DFT results

Calculations on a (11-20)-oriented surface of ZnCdO2 [R3m, No. 160] (5.1 Å thick film) with DFT-PBE yield a surface energy of 0.68 J/m2.

With DFT-PBEsol, we obtain for the (010) surface of HfSnO4 [P21/m] (3.4 Å film) a surface energy of 1.03 J/m2.

Calculations on a (11-20)-oriented surface of InBAs2 [R3m, No. 160] (7.5 Å thick film) with revPBE+D3(BJ) yield a surface energy of 0.44 J/m2.

Calculations on a (0001)-oriented surface of hcp scandium (12.7 Å thick film) with DFT-PBE (remark: doubtful: it includes the strain energy of another functional's geometry) yield a surface energy of 1.30 J/m2.

Calculations on a (11-20)-oriented surface of GaScN2 [P3m1, No. 156] (8.4 Å thick film) with PET-OMat-S (machine-learned potential) yield a surface energy of 1.30 J/m2.

Calculations on a (11-20)-oriented surface of Li4SSe [R-3m, No. 166] (8.3 Å thick film) with PBE+D4 yield a surface energy of 0.61 J/m2.

Calculations on a (11-20)-oriented surface of Zn2CdTe3 [P3m1, No. 156] (8.9 Å thick film) with DFT-PBE yield a surface energy of 0.20 J/m2.

Calculations on a (0001)-oriented surface of trigonal tellurium (11.9 Å thick film) with revPBE (remark: doubtful: it includes the strain energy of another functional's geometry) yield a surface energy of 0.25 J/m2.

With PBE+D3(BJ), we obtain for a (010)-oriented surface of Ga2In3As5 [Cm, No. 8] (8.5 Å thick film) (remark: doubtful: it includes the strain energy of another functional's geometry) a surface energy of 0.67 J/m2.

Calculations on the (010) surface of monoclinic ZrO2 [P21/c] (7.9 Å film) with MACE-MPA-0 (machine-learned potential) yield a surface energy of 2.15 J/m2. Experimentally, ZrO2 (monoclinic, P21/c) has a mean surface energy of 2.9 J/m² (surface enthalpy, hydrated surface, averaged over facets, calorimetry on nanoparticles).

Calculations on a (110)-oriented surface of zinc-blende indium monobismuthide (12.1 Å thick film) with WC yield a surface energy of 0.36 J/m2.

With DFT-PBEsol, we obtain for a (11-20)-oriented surface of BeNaAs [P63/mmc, No. 194] (3.8 Å thick film) a surface energy of 0.84 J/m2.

Calculations on a (100)-oriented surface of Ta2AsP [Imm2, No. 44] (5.0 Å thick film) with DFT-PBE (remark: doubtful: it includes the strain energy of another functional's geometry) yield a surface energy of 2.45 J/m2.

Calculations on a (10-10)-oriented surface of Cr2Ta [P63/mmc, No. 194] (8.4 Å thick film) with DFT-PBEsol (remark: doubtful) yield a surface energy of 3.52 J/m2.

With DFT-PBEsol, we obtain for a (11-20)-oriented surface of TiCuO2 [R-3m, No. 166] (7.3 Å thick film) a surface energy of 1.12 J/m2.

With DFT-PBE, we obtain for the (11-20) surface of FeTaN2 [P-6m2] (7.4 Å film) a surface energy of 1.67 J/m2.

Calculations on the (110) surface of RuRhAl2 [P4/mmm] (6.3 Å film) with BLYP (remark: doubtful: it includes the strain energy of another functional's geometry) yield a surface energy of 1.49 J/m2.

With PET-OMAD-S (machine-learned potential), we obtain for a (100)-oriented surface of Al3P2As [Pmn21, No. 31] (5.9 Å thick film) a surface energy of 0.98 J/m2.

With DFT-PBEsol, we obtain for a (100)-oriented surface of TiAl3-type InPd3 [I4/mmm, No. 139] (6.1 Å thick film) a surface energy of 1.65 J/m2.

With EAM (force field), we obtain for a (001)-oriented surface of AgZr2 [I4/mmm, No. 139] (12.1 Å thick film) a surface energy of 1.96 J/m2.

With DFT-PBE, we obtain for a (100)-oriented surface of monoclinic gallium sesquioxide (18.2 Å thick film) a surface energy of 0.46 J/m2.

With DFT-r2SCAN, we obtain for a (0001)-oriented surface of gallium monoarsenide [R-3m, No. 166] (20.0 Å thick film) a surface energy of 1.40 J/m2. As measured, GaAs (F-43m) has a surface energy of 0.76 J/m² ((110) face, fracture surface energy).

With PBE+D3, we obtain for a (010)-oriented surface of AlGa2Sb3 [Imm2, No. 44] (13.0 Å thick film) (remark: doubtful: it includes the strain energy of another functional's geometry) a surface energy of 0.60 J/m2.

Calculations on a (11-20)-oriented surface of CuTa [R-3m, No. 166] (6.9 Å thick film) with MACE-MPA-0 (machine-learned potential) yield a surface energy of 1.86 J/m2.

With MACE-MPA-0 (machine-learned potential), we obtain for the (010) surface of WSiC2 [Pmn21] (13.3 Å film) a surface energy of 3.09 J/m2.

Calculations on the (111) surface of Cu2O [Pn-3m] (9.8 Å film) with PBE+D3 (remark: doubtful: it includes the strain energy of another functional's geometry) yield a surface energy of 1.09 J/m2.

Calculations on a (11-20)-oriented surface of Al2Ga3P4As [R3m, No. 160] (3.9 Å thick film) with DFT-PBE yield a surface energy of 0.59 J/m2.

Calculations on a (100)-oriented surface of Ag3LiCl4 [C2/m, No. 12] (6.4 Å thick film) with DFT-PBEsol (remark: doubtful: it includes the strain energy of another functional's geometry) yield a surface energy of 0.22 J/m2.

With DFT-PBEsol, we obtain for a (110)-oriented surface of Zr5Te4 [I4/m, No. 87] (22.8 Å thick film) a surface energy of 0.59 J/m2.

Calculations on a (11-20)-oriented surface of Hg2SeTe [P3m1, No. 156] (6.6 Å thick film) with DFT-r2SCAN (remark: doubtful: it includes the strain energy of another functional's geometry) yield a surface energy of 0.11 J/m2.

With MACE-MPA-0 (machine-learned potential), we obtain for a (010)-oriented surface of VZrSe4 [Pc, No. 7] (6.3 Å thick film) a surface energy of 0.43 J/m2.

Calculations on a (010)-oriented surface of GST225 [Cm, No. 8] (9.2 Å thick film) with MACE-MPA-0 (machine-learned potential) yield a surface energy of 0.14 J/m2.